Simulation summary

Calculations on strontium titanate in P2$_{1}$/m (under uniaxial strain of +1.5% in the [001] direction) with r2SCAN yield a d$_{max}$ from Ti to its first coordination shell of 2.014 Å. With r2SCAN, we obtain for HfTiGe4 in Amm2 a d$_{max}$ from Ti to its first coordination shell of 3.014 Å. Calculations on FeB-type titanium monosilicide with r2SCAN yield a d$_{max}$ from Ti to its first coordination shell of 2.753 Å. With r2SCAN, we obtain for C49 TiSi2 in Cmcm (+2% biaxial strain in the (100) plane) a d$_{max}$ from Ti to its first coordination shell of 2.821 Å and an out-of-plane strain ε$_{⊥}$ for the (100) orientation of -1.109 %. With r2SCAN, we obtain for Ti$_{6}$HfNb$_{2}$In$_{3}$ in Cmmm ((001) biaxial strain, ε = -1.2%) a d$_{max}$ from Ti to its first coordination shell of 3.594 Å and an out-of-plane strain ε$_{⊥}$ for the (001) orientation of 1.540 %. Calculations on Ti$_{2}$HgCl$_{4}$ in C2/m (P = 2 GPa) with r2SCAN+D3(BJ) yield a d$_{max}$ from Ti to its first coordination shell of 2.751 Å and a volume change of -8.581 %. With r2SCAN, we obtain for TiWCoCu in Pmmm a d$_{max}$ from Ti to its first coordination shell of 2.721 Å. With r2SCAN, we obtain for Ti3Ru in Immm (+1% biaxial strain in the (001) plane) a d$_{max}$ from Ti to its first coordination shell of 3.329 Å and an out-of-plane strain ε$_{⊥}$ for the (001) orientation of -0.755 %. Calculations on Ti$_{4}$ZnCoN$_{2}$ in Amm2 with PBEsol yield a d$_{max}$ from Ti to its first coordination shell of 2.085 Å. Calculations on TiAu5 in Cmmm (at 15 GPa) with r2SCAN yield a d$_{max}$ from Ti to its first coordination shell of 2.839 Å and a volume change of -7.679 %. Calculations on MgLa$_{2}$TiO$_{6}$ in C2/m (under uniaxial strain of -1.2% in the [001] direction) with r2SCAN yield a d$_{max}$ from Ti to its first coordination shell of 1.965 Å and an average strain perpendicular to the loading direction of 0.357 %. With r2SCAN, we obtain for Ti4N3 in Cmmm (-1.5% uniaxial strain along [010]) a d$_{max}$ from Ti to its first coordination shell of 2.124 Å and an average strain perpendicular to the loading direction of 0.507 %. Calculations on α-PbO2-type titanium dioxide ((001) biaxial strain, ε = -1.5%) with r2SCAN yield a d$_{max}$ from Ti to its first coordination shell of 2.060 Å and an out-of-plane strain ε$_{⊥}$ for the (001) orientation of 1.273 %. With r2SCAN, we obtain for Ti$_{2}$MoAlN$_{2}$ in Imm2 (P = 16 GPa) a d$_{max}$ from Ti to its first coordination shell of 2.049 Å and a volume change of -7.072 %. With HSE06, we obtain for Bi2Ti4O11 in C2/m (+1% uniaxial strain along [010]) a d$_{max}$ from Ti to its first coordination shell of 2.250 Å and an average strain perpendicular to the loading direction of -0.392 %. With r2SCAN, we obtain for tetragonal perovskite barium titanate (remark: doubtful: two programs disagree under PBEsol) a d$_{max}$ from Ti to its first coordination shell of 2.289 Å. Calculations on TiNbSe4 in P2/m (-1% biaxial strain in the (001) plane) with r2SCAN+D3(BJ) yield a d$_{max}$ from Ti to its first coordination shell of 2.555 Å and an out-of-plane strain ε$_{⊥}$ for the (001) orientation of 0.605 %. With r2SCAN, we obtain for HfTi2N2 in Immm (at 7.5 GPa) a d$_{max}$ from Ti to its first coordination shell of 2.082 Å and a volume change of -3.276 %. With r2SCAN, we obtain for Ti$_{3}$GaC in Cmcm (under uniaxial strain of -0.8% in the [001] direction) a d$_{max}$ from Ti to its first coordination shell of 2.129 Å and an average strain perpendicular to the loading direction of 0.186 %. With HSE06, we obtain for HfTi$_{2}$SiO$_{8}$ in Cmm2 (P = 6 GPa) a d$_{max}$ from Ti to its first coordination shell of 2.017 Å and a volume change of -2.299 %. With r2SCAN, we obtain for Ti$_{2}$VSi$_{3}$ in Amm2 a d$_{max}$ from Ti to its first coordination shell of 2.915 Å. Calculations on KLaTi$_{2}$O$_{6}$ in C2/m (under uniaxial strain of -1% in the [010] direction) with r2SCAN yield a d$_{max}$ from Ti to its first coordination shell of 1.959 Å and an average strain perpendicular to the loading direction of 0.222 %. Calculations on ordered Hf$_{0.5}$Ti$_{0.5}$Se$_{2}$ in P2/m ((100) biaxial strain, ε = +1%) with r2SCAN+D3(BJ) yield a d$_{max}$ from Ti to its first coordination shell of 2.581 Å and an out-of-plane strain ε$_{⊥}$ for the (100) orientation of -0.547 %. Calculations on Ti$_{5}$Te in Cmmm (P = 16 GPa) with PBEsol yield a d$_{max}$ from Ti to its first coordination shell of 3.031 Å and a volume change of -10.62 %. With r2SCAN, we obtain for TiSi$_{3}$C$_{4}$ in Pmm2 ((001) biaxial strain, ε = +1%) a d$_{max}$ from Ti to its first coordination shell of 2.043 Å and an out-of-plane strain ε$_{⊥}$ for the (001) orientation of -0.877 %. Calculations on TiCr$_{5}$ in C2/m ((010) biaxial strain, ε = -1.6%) with r2SCAN yield a d$_{max}$ from Ti to its first coordination shell of 2.851 Å and an out-of-plane strain ε$_{⊥}$ for the (010) orientation of 1.732 %.